Computed values

LAK on r2SCAN geometries predicts that a Zn atom (bonded to 4 O; 3.60 Å from the defect) at interstitial H (charge +1; as a hydroxyl; nearest metals In at 2.5 Å, In at 2.5 Å, In at 3.0 Å, In at 3.0 Å and In at 3.0 Å) in amorphous multicomponent oxide with In, Ga and Zn cations in a mole ratio of 5:1:3 (remark: such values missed their lab check; a learned potential made the glass) has a quadrupole coupling C_Q of ⁶⁷Zn of -22.9 MHz.
HSE06 ΔSCF on r2SCAN+rVV10 geometries gives an N atom (bonded to 2 C and As; one of 3 alike) of gaseous tris(dimethylamino)arsine (As(NMe2)3) (molecule in isolation) (remark: its lab check passed, but lacked some of these elements) a core-level N 1s binding energy (from the vacuum level, calibrated to one measured line) of 403.68 eV and a core-level N 1s binding-energy shift (relative to N bonded to 3 H in gaseous NH3) of -1.84 eV.
PW6B95-D3(BJ)//ωB97X-D3(BJ) (ωB97X-V for some structures) gives the gas-phase reaction MoOF4 + HOSiH2OSiH2OH → Mo(OSiH2OSiH2OH)(OH)F4 (second reactant: a molecular model of a pair of neighbouring silanols; surface modeled: silica) (remark: not checked against measurements; a proton relay through the neighboring OH wasn't searched, and can be far lower) an activation enthalpy at 298 K (from separated reactants, singlet path) of 77.3 kJ/mol.
r2SCAN + defect scattering theory gives off-center substitutional Cl at the Nb site in tetragonal Al3Nb (niobium trialuminide) (No. 139) (D0₂₂ phase) (remark: not checked against measurements; only the initial slope, as a whole at.% may add far less) a residual resistivity in the dilute limit (averaged over directions) of 118 μΩ cm per at.%, a residual resistivity in the dilute limit (along a) of 133 μΩ cm per at.% and a residual resistivity in the dilute limit (along c) of 87.8 μΩ cm per at.%.
DFT (r2SCAN) gives tetragonal Ni2Si2Zr (No. 139) (r2SCAN-optimized geometry) a ballistic conductance per area (across the (001) plane) of 0.908 ×10¹⁵ S/m², a ballistic conductance per area (across the (100) plane) of 0.699 ×10¹⁵ S/m², a ballistic conductance per area (across the (110) plane) of 0.671 ×10¹⁵ S/m², a ballistic conductance per area (across the (101) plane) of 0.747 ×10¹⁵ S/m² and a ballistic conductance per area (across the (111) plane) of 0.682 ×10¹⁵ S/m².
transition-state theory on rev-vdW-DF2//r2SCAN+rVV10 predicts that the reaction Ta(NMe2)5 → Ta(NMe2)4* + NMe2* (Ta(NMe2)5 = pentakis(dimethylamido)tantalum) at a full inhibitor layer of acetic acid (bound by AcOH → C2H3O2* + ½ H2; 7.6 per nm²), less one molecule per cell, on pristine Ru(0001) (at a gas pressure of 10 Pa, in a 1.57 nm² simulation cell) (remark: not checked against measurements; a surface atom is drawn up, over an unknown barrier; from a constrained structure, not a true saddle; with estimated vibrations) has a log10 of the rate constant of the reaction from the adsorbed state in s⁻¹ (250 °C) of -57.9.
r2SCAN+rVV10 predicts that RuCpEt(CO)2 adsorbed on bare RuO2(110) (coverage 0.85 per nm², intact) (remark: the slab's magnetism is unchecked; the slab's magnetism is probably much exaggerated) has a deformation energy of the surface of 0.09 eV, a deformation energy of the adsorbate of 0.16 eV, an interaction energy of the deformed adsorbate and surface of -2.19 eV and a nonlocal dispersion term of the adsorption energy of -0.75 eV.
transition-state theory on HSE06-D3(BJ)//r2SCAN+rVV10 gives the reaction C3H9OSi* + H2 → C3H10OSi + H* at a full inhibitor layer of (diethylamino)trimethylsilane (bound by SiMe3(NEt2) + H* → SiC3H9* + C4H11N; 2.7 per nm²) on a-Al2O3 (7.2 OH/nm²) (at a gas pressure of 10 Pa, in a 1.11 nm² simulation cell) (remark: r2SCAN+rVV10 missed its lab check on layers' densities and losses; one patch of a glass that a learned potential made; the slab has a lower form) a Arrhenius activation energy of the reaction from the adsorbed state (250 °C) of 1.58 eV, a log10 of the rate constant of the reaction from the adsorbed state in s⁻¹ (250 °C) of -5.0, a log10 of the reverse rate constant in s⁻¹ (250 °C) of 7.7, a Arrhenius activation energy of desorption of the gaseous product (250 °C) of 1.23 eV, a log10 of the rate constant of desorption of the gaseous product in s⁻¹ (250 °C) of 6.6 and a log10 of the reaction probability per collision (250 °C) of -19.2.
DFT (r2SCAN) gives an O atom (bonded to 1 In, 1 Ga and 2 Zn; 3.38 Å from the defect) at interstitial H (charge +1; as a hydroxyl; nearest metals Ga at 2.4 Å, Zn at 2.5 Å, Ga at 2.5 Å, Ga at 2.8 Å and In at 2.9 Å) in amorphous In-Ga-Zn oxide (In:Ga:Zn = 2:2:1) (remark: such values missed their lab check; a learned potential made the glass; includes a lasting rearrangement of the glass) a quadrupole coupling C_Q of ¹⁷O of 3.51 MHz and a field-gradient asymmetry η of 0.12.
rev-vdW-DF2//r2SCAN+rVV10 gives the reaction Ge-H* + SiHCl3 → Ge-Cl* + SiH2Cl2 on Si0.5Ge0.5(100)-2×1 surface with one hydrogen atom bonded to each end of every dimer (surface cell area 1.22 nm²) (remark: not checked against measurements; one random arrangement of the alloy) a reaction energy (from the separated reactants to the adsorbed products) of -0.14 eV, a reaction energy (from the separated reactants to the separated products) of 0.09 eV and a desorption energy of the gaseous product of 0.23 eV.
BEEF-vdW on rescaled rev-vdW-DF2 geometries gives a single Pt_Si defect 0.4 Å beneath the Si-terminated ZrSi2(021) surface (axes c < a < b, Pt relaxes off the site) (remark: the same calculation in rev-vdW-DF2 missed its lab check on pure metals) a substitution energy (Pt taken from solid Pt, Si returned to solid Si) of -1.11 eV and a segregation energy (from the like site 5.3 Å deep, negative if this site is favored) of -1.05 eV.
DFT (r2SCAN) gives a Ga atom (bonded to 5 O; 3.73 Å from the defect) at an O vacancy holding one H (charge -1; as H on metal; the missing O was bonded to 3 Ga; nearest metals Ga at 1.6 Å, Ga at 1.6 Å, Ga at 2.1 Å, Ga at 3.3 Å and Ga at 3.4 Å) in amorphous Ga2O3 (remark: not checked against measurements; a learned potential made the glass; metals trap two of the electrons, and in HSE06 such forms are almost never as stable as charge +1; without the cell's charged background, about 0.2 eV higher per unit of positive charge; with the core hole its sign may differ) an initial-state Ga 1s binding-energy shift (relative to its element's mean in the defect-free film) of -0.34 eV and an initial-state Ga 1s binding-energy shift (relative to the same atom without the defect) of 0.01 eV.
ωB97M-V//ωB97X-D3(BJ) gives TiI4 + SiH2Cl2 → Ti(SiHCl2)I3 + HI (silylation, gas phase) a Eckart tunneling factor at the highest transition state (100 °C) of 1.1, a Eckart tunneling factor at the highest transition state (200 °C) of 1.1, a Eckart tunneling factor at the highest transition state (300 °C) of 1.1 and a Eckart tunneling factor at the highest transition state (400 °C) of 1.
r2SCAN+rVV10 with HSE06 band edges gives the point defect Al_Ge in cristobalite-like germanium diselenide (No. 122) (under the most favourable growth conditions for the dopant, Δμ_Al = -2.48 eV and Δμ_Ge = -0.9 eV relative to the elemental phases) (remark: not checked against measurements) a formation energy with Fermi level at valence band top (charge +1) of 0.89 eV, a formation energy with Fermi level at valence band top (charge -1) of 1.24 eV and a formation energy with Fermi level in mid gap of 0.06 eV.
r2SCAN+rVV10 predicts that hexafluorobutadiene adsorbed on bare Mo(110) (coverage 0.89 per nm², reacted: split into C4F4 (on Mo) and 2 × F (on Mo), 2 C-F bonds opened) (remark: this method missed its lab check; other products may be lower) has a reactive adsorption energy from the gas (negative if exothermic) of -7.80 eV.
HISS gives a C dangling bond (backed by three C, a C on a Si site of the top layer) with P in place of the C near the interface of SiO2 on the polar faces of 4H-SiC (model 4) (1.1 Å into the 4H-SiC from interface 1, the Si face, (0001), of 4H-SiC against SiO2) (remark: one site in one model; shallow levels aren't counted) a stable charge with the Fermi level at the VBM of 4H-SiC of 1 e and a stable charge with the Fermi level at the CBM of 4H-SiC of 0.00 e.
optB88-vdW//rev-vdW-DF2 predicts that the reaction WOF4(g) + 5 SiH2I2(g) → WSi2(s) + 2 SiF2(g) + SiO(g) + 10 HI(g) (remark: this method missed its lab check, putting depositions too far uphill) has an electronic reaction energy of 7.25 eV, a reaction free energy with each gas at 1 bar (200 °C) of 2.38 eV, a reaction free energy with each gas at 1 bar (300 °C) of 1.48 eV and a reaction free energy with each gas at 1 bar (400 °C) of 0.58 eV.
r2SCAN+rVV10 gives an isolated slab with 8 metal-atom layers built from bulk ferroelectric Pca21 Hf0.5Zr0.5O2 in the (110) orientation (polarization along c, alternating Hf/Zr cation planes, 2×1 cell, bare surfaces) (remark: not checked against measurements) a mean cation Bader charge in cation layer 1 (counted from the surface, mean of both faces) of 2.58 e, a mean cation Bader charge in cation layer 2 (counted from the surface, mean of both faces) of 2.66 e, a mean cation Bader charge in cation layer 3 (counted from the surface, mean of both faces) of 2.67 e and a mean cation Bader charge in cation layer 4 (counted from the surface, mean of both faces) of 2.67 e.
r2SCAN-D4//PBE0-D3(BJ) predicts that the gas-phase reaction Ta(NEtMe)5 + H2O → Ta(NEtMe)4(OH) + HNEtMe (remark: not checked against measurements; the reactants first form a complex; the barrier from the reactants' complex may be much higher) has an activation enthalpy at 298 K (one step, from separated reactants) of -15.4 kJ/mol.
DFT (r2SCAN) predicts that the P_N-H_i associate in GaN (gallium nitride) (charge -1, Cs symmetry, atom: the defect's H, with 3 Ga as neighbours) has a single-atom (Einstein) wavenumber (stiffest axis, with all other atoms held) of 1795 cm-1, a single-atom (Einstein) wavenumber (middle axis, with all other atoms held) of 1338 cm-1 and a single-atom (Einstein) wavenumber (softest axis, with all other atoms held) of 1191 cm-1.
RPBE//rev-vdW-DF2 predicts that cyclo[CCCH2CHCHCHCH2CH](ads) on Rh(211) (remark: the same calculation in rev-vdW-DF2 missed its lab check) has a formation energy (against CH4(g) and H2(g)) of 9.80 eV.
LC-ωPBE-D3(BJ)/SMD//B3LYP-D4 gives the aqueous cleavage of the Ga-O bond of Ga(OH)F(H2O)-OGa(OH)2(H2O) (a cluster model of Ga2O3) by HF with H3O⁺ (3 further explicit waters, etchant at 1 mol/L, its parts already together, a path on which the metal first binds the new group) (remark: this method missed its lab check; the change with temperature is unreliable; the metal has fewer neighbors than in many solids, so may react far more easily than its film; the metal may hold too few waters; ωB97M-V's barriers on metals are below measured ones; forms with a further bridge, which can be much lower, were left out) a log10 of the Eyring rate per bond in s⁻¹ (80 °C, 1 mol/L of preassociated etchant) of 6.4.
ωB97M-V/SMD//B3LYP-D4 predicts that the intermediate in the aqueous cleavage of the Si-O bond of Si(OH)3-OSiH3 (a cluster model of SiO2) by H2O2 (keeping its O-O bond) (3 further explicit waters, etchant at 1 mol/L, associative path; at this point: adduct) has a Si-O Wiberg bond order (bond to the leaving group) of 0.58, an intrinsic atomic orbital charge on the central Si of 1.87 e and an intrinsic atomic orbital charge on the leaving O of -1.05 e.
DFT (r2SCAN) gives a Ga atom (bonded to 6 O; to 5 O without the defect; 3.51 Å from the defect) at interstitial H (charge -1; as H on metal; nearest metals Ga at 1.6 Å, Zn at 1.7 Å, Ga at 3.1 Å, Ga at 3.1 Å and Ga at 3.1 Å) in amorphous InGaZnO4 of low density (5.53 g/cm³) (remark: such values missed their lab check; a learned potential made the glass; usually not the lowest form at this charge; the sign means little, as η is near 1) a quadrupole coupling C_Q of ⁷¹Ga of -18.1 MHz and a field-gradient asymmetry η of 0.92.